First-principles data

When InAlO₃ in R32, #155 is calculated with DFT (LDA), the electron effective mass m* is 0.26 m₀.